Formula & Space group & Case & Theory & Computed direct band gap [eV] & experimental value \\
\hline
Cs2BrI & #123 & (110) surface plane, 6.2 Å slab & HSE06@PBE & 4.612 & - \\
Y2Si3N4O3 & #113 & (100) surface plane, 11.5 Å slab & HSE06@PBE & 2.881 & - \\
LaSO & #64 & (110) surface plane, 10.7 Å slab & DFT-r2SCAN & 2.324 & - \\
anatase IrO2 & #141 & (110) surface plane, 5.5 Å slab & DFT-r2SCAN & 0.347 & - \\
rock-salt BaSe & Fm-3m & - & HSE06@PBE & 2.977 & smallest direct gap 3.66 eV (NaCl structure, 2 K, at X) \\
tetragonal AgGaS2 & - & (110) surface plane, 4.0 Å slab & DFT-PBE & 2.721 & bulk AgGaS2 (I-42d): band gap 2.62 eV (298 K) \\
orthorhombic perovskite NaMgF3 & - & (001) surface plane, 8.0 Å slab & HSE06@PBE & 8.008 & - \\
Ge3Si & #160 & (11-20) surface plane, 11.8-Å-thick slab passivated with hydrogen & PBE+D3 & 1.044 & - \\